compound  space group  functional  calculated band gap [eV]  experimental value
Cs3SbBr6  R-3, no. 148  hybrid DFT (HSE06)  3.7  -
Cu2S  Fm-3m, no. 225  hybrid DFT (HSE06)  0.4  Cu2S (chalcocite, P21/c): band gap = 1.2 eV (direct)